| Formula | Symmetry | System | Theory | Result |
|---|---|---|---|---|
| CuAuO2 | I4122 | Ni substituting for Au, 1 in 8 | DFT-HSE06 | density of states N(E) averaged over approximately E$_F$ ± 0.4 eV 0.342 states/eV per atom |
| ordered LaAu$_2$Ga$_{1.5}$Al$_{0.5}$ | C222, #21 | - | DFT-PBEsol | density of states N(E) averaged over approximately E$_F$ ± 0.4 eV 0.510 states/eV per atom |
| AlZr$_2$N MAX phase | - | - | vdW-DF-cx | density of states N(E) averaged over approximately E$_F$ ± 0.4 eV 0.382 states/eV per atom |
| covellite CuS | P6$_3$/mmc, #194 | - | r2SCAN+D3(BJ) | density of states N(E) averaged over approximately E$_F$ ± 0.4 eV 0.317 states/eV per atom |
| Ta10Nb3 | P-1 | - | DFT-PBEsol | density of states N(E) averaged over approximately E$_F$ ± 0.4 eV 1.320 states/eV per atom |
| Y$_2$PoTe | P4/mmm, #123 | - | DFT-HSE06 | density of states N(E) averaged over approximately E$_F$ ± 0.4 eV 0.623 states/eV per atom; formation energy referenced to the Fm$\bar{3}$m phases of YPo and YTe 10.37 meV atom⁻¹ |
| In$_{11}$Ti$_5$ | P4mm, #99 | - | DFT-PBEsol | density of states N(E) averaged over approximately E$_F$ ± 0.4 eV 0.571 states/eV per atom |
| ordered Ge$_{0.5}$Si$_{6.5}$C | Cm, #8 | $\mathrm{P_{Si}}$ center (site 1 of 10), 1 of 26 replaced | DFT-HSE06 | density of states N(E) averaged over approximately E$_F$ ± 0.4 eV 0.099 states/eV per atom |
| Nb$_4$Ta$_3$N$_7$ | Amm2, #38 | $\mathrm{Hf_{Nb}}$ center (site 4 of 4), 12.5% Hf-doped | mBEEF | density of states N(E) averaged over approximately E$_F$ ± 0.4 eV 0.210 states/eV per atom |
| HfZr7N8 | P-6m2 | S substituting for N (site 1 of 4), 12.5% S | DFT-PBEsol | density of states N(E) averaged over approximately E$_F$ ± 0.4 eV 0.317 states/eV per atom |
| Sc5Ir3 | P63/mcm | - | DFT-PBEsol | density of states N(E) averaged over approximately E$_F$ ± 0.4 eV 0.798 states/eV per atom |
| Co$_8$Mo | I4/mmm, #139 | - | r2SCAN+rVV10 | density of states N(E) averaged over approximately E$_F$ ± 0.4 eV 1.001 states/eV per atom; spin polarisation in the vicinity of the Fermi level -28.22 %; largest single-site spin moment (m$_{max}$) 1.804 μ_B |